Computed values

crystal, space group, case, functional, remark, result
SnGeSi10, "Pm, #6", -, r2SCAN, -, mixing energy relative to GeSi5 and SnSi5 in the P2/m structure -0.402 meV atom⁻¹
InCr3O4Cl4, -, two-dimensional crystal, HSE03, -, calculated electronic band gap 3.19 eV
InBGaAl2P5, "R3m, #160", -, r2SCAN+rVV10, doubtful: it includes the strain energy of another functional's geometry, mixing energy relative to In2GaAl2P5 and B2GaAl2P5 in the R3m structure 61.62 meV atom⁻¹
Mg2SnGeN4, "Pc, #7", -, PBE, doubtful: it includes the strain energy of another functional's geometry, formation energy per atom -0.35 eV per atom